DFT results

Q: What does rigid-ion Morse (force field) give for Li2SnO3 (lithium stannate) (Cmmm, no. 65) (uniaxial strain ∥ [100]: +2.4%) (remark: without LO-TO splitting)?
A: The top zone-centre optical mode is 754 cm⁻¹.